First-principles data

Formula	Symmetry	Case	Method	Remark	Result
alpha-GaN	-	Rh_Ga defect, charge -1, spin 3/2, about C3v symmetry, nucleus: N with 3 Ga at 1.90 Å and 1 Rh at 2.13 Å, 2.13 Å from the atom with the most spin, mean of 4 alike	r2SCAN on HSE06 geometries	in a test radical the isotropic part was over 25% off the all-electron value	¹⁴N isotropic hyperfine coupling constant 9.93 MHz; ¹⁴N anisotropic hyperfine constant b (A∥ = a + 2b) 1.93 MHz
wurtzite AlN	P6₃mc	(S_N–Ti_Al) defect complex, charge 0, spin 1, about C3v symmetry, nucleus: N with 3 Al at 1.84 to 1.86 Å and 1 Ti at 2.04 Å, 2.04 Å from the atom with the most spin, mean of 3 alike	PBEsol on HSE06 geometries	-	¹⁴N isotropic hyperfine coupling constant -1.72 MHz; ¹⁴N anisotropic hyperfine constant b (A∥ = a + 2b) 0.89 MHz; e²Qq/h (¹⁴N) -0.71 MHz; Voronoi spin population of the atom 0.043 electrons
h-BN	P63/mmc	Be on B's site next to Be on B's site, at the measured lattice, charge -1, spin 1/2, about C2 symmetry, nucleus: N with 1 B at 1.41 Å and 2 Be at 1.58 Å, with the most spin	DD-PBE0 on HSE06 geometries	-	¹⁴N isotropic hyperfine coupling constant 16.8 MHz; ¹⁴N anisotropic hyperfine constant b (A∥ = a + 2b) 35.3 MHz; e²Qq/h (¹⁴N) 6.27 MHz; Voronoi spin population of the atom 0.713 electrons